crystal, symmetry, system, functional, remark, result, experiment
MoNCl, Pmmn, -, r²SCAN, -, atomic volume 17.3 A^3/atom, -
Be₅O₂N₂, "P6₃/mmc, #194", -, DD-RSH-CAM, -, computed lowest direct band-to-band transition energy minus band gap in DD-RSH-CAM 0.54 eV, -
wurtzite BP, -, -, Boltzmann equation in the hybrid HSE06, -, "fractional contribution of the wave-like channel to κ_ph at room temperature (BTE, HSE06 force constants) 0.01 %; anisotropy factor κ_lat(max)/κ_lat(min) at room temperature from the BTE with the HSE06 hybrid functional 1.24; lowest directional lattice thermal conductivity at room temperature from the Boltzmann transport equation with HSE06 408.09 W/m-K; mean ratio of phonon linewidth to phonon frequency at room temperature from the Boltzmann equation with HSE06 force constants 0.14 %; mean phonon thermal conductivity at room temperature from Boltzmann transport with the HSE06 hybrid functional 472.43 W/m-K; orientation-averaged phonon thermal conductivity at room temperature for a crystallite size of 20 nm, calculated with the HSE06 hybrid functional 31.6 W/m-K", "BP (zincblende, F-43m): thermal conductivity 4.6 W/(cm K)"
calcite-type CrBO₃, -, -, r2SCAN+U, -, shear modulus 125 GPa; elastic modulus 315 GPa, -
Sn₂AsTe, "R3̄m, #166", (101̄7) face, r2SCAN+rVV10, -, surface energy σ 0.44 J/m^2, -
GaBO₃, "Cmcm, #63", -, r²SCAN, -, crystallographic density D_x 4.75 g cm⁻³; ΔE vs. competing phases 55 meV/atom; cohesive energy (E_coh) 5.80 eV atom⁻¹, -
Au₃Ag₃Ge₁₀P₁₂, "R3m, #160", "temperature: 900, bands: hse06, carriers: electrons, doping: 19", "AMSET without the carriers' screening of phonons (r2SCAN's bands fitted to HSE06's, with spin-orbit coupling)", -, electron mobility at 900 K (AMSET) 222 cm²/(V s); electron mobility μ_e at 900 K along the second-highest-mobility axis (AMSET) 231 cm²/(V s); fraction of electron scattering due to polar phonons in the pure crystal at 900 K 93 %; Fröhlich scattering rate for electrons in the pristine material at 900 K 25.5 per ps; electron drift mobility μ computed using AMSET at a carrier density of 10¹⁹ cm⁻³ and 900 K 169 cm²/(V s); n-type electrical conductivity from AMSET at a carrier density of 10¹⁹ cm⁻³ and T = 900 K 272 S/cm, -
YSi3O2, P-3m1, -, r²SCAN, -, crystallographic density D_x 3.47 g cm⁻³; ΔE vs. competing phases 72 meV/atom; cohesive energy (E_coh) 5.92 eV atom⁻¹, -
SrAlSn intermetallic, "P6₃mc, #186", -, LDA, -, computed band-gap energy 0.00 eV, -
Pd₂Rh₂SrBa₄Ge₄H₅F, "Imm2, #44", -, GGA-PBEsol, -, total magnetic moment per atom 0.00 Bohr magnetons per atom, -
CuCdPtTiO6, P2221, temperature: 300, "Boltzmann equation in PET-MAD, on a structure that the potential relaxed and DFT didn't", -, "mean LTC at room temperature (phonon Boltzmann equation, machine-learned force field) 5.76 W/m-K; largest eigenvalue of the κ_l tensor at room temperature (MLIP + BTE) 8.17 W/m-K; Boltzmann-transport lattice thermal conductivity κ_l along the poorest-conducting direction at room temperature from a machine-learned force field 2.98 W/m-K; max-to-min anisotropy ratio of the phonon thermal conductivity at room temperature from BTE calculations with a machine-learned force field 2.74; Tr(κ_L)/3 of the isotope-pure crystal at room temperature from the phonon Boltzmann equation with an ML interatomic potential 5.81 W/m-K; mean frequency-normalised phonon linewidth at room temperature from MLIP-based Boltzmann transport 3.49 %", -
Li2Zn2InGaP4, Pmm2, -, HSE06, -, atomic volume 18.6 A^3/atom, -
Ag2Al2Te3S, C2, -, "derived from AMSET without the carriers' screening of phonons (r2SCAN's bands fitted to HSE06's, with spin-orbit coupling), and from the phonons' Boltzmann equation (r2SCAN+rVV10)", -, "figure of merit zT at 600 K and optimal hole doping, with κ_l scaled from its 300 K value 0.55", -
Sb₂Te, "P3̄m1, #164", -, r2SCAN+D4, -, crystallographic density D_x 6.82 g cm⁻³; ΔE vs. competing phases 94 meV/atom; total density of states (TDOS) at E_F 0.50 per eV per atom, -
Cs3VTe4, Pnma, -, r2SCAN+rVV10, -, atomic volume 44.0 A^3/atom, -
yttrium telluride (Y₂Te₃), "Pnma, #62", no spin, vdW-DF3-opt2, -, E_f -1.45 eV atom⁻¹, -
HgZnS2, I-42d, -, r²SCAN, -, atomic volume 22.5 A^3/atom, -
SrAlSi, P-6m2, -, r²SCAN, -, crystallographic density D_x 3.17 g cm⁻³; ΔE vs. competing phases -36 meV/atom; cohesive energy (E_coh) 3.82 eV atom⁻¹; total density of states (TDOS) at E_F 0.39 per eV per atom, -
TiNb3O6, R-3, -, r²SCAN, -, K_0 164 GPa, -
MgCaLiPTe, "P3m1, #156", -, r²SCAN, -, K_0 48 GPa, -
hR24-WB₃, "R3̄m, #166", -, r²SCAN, -, total magnetic moment per atom 0.00 Bohr magnetons per atom, -
calcium carbide (Ca₄C), "Pm3̄m, #221", -, r²SCAN, -, maximum local moment m_max 0.44 Bohr magnetons; μ_0M_s 0.16 T; absolute spin polarisation at the Fermi level 40 %, -
Sc2TaMnC4, P63/mmc, -, r²SCAN, -, atomic volume 11.1 A^3/atom, -
TmHO, "Pnma, #62", -, r²SCAN, 4f moments left out, total magnetic moment per atom 0.00 Bohr magnetons per atom, -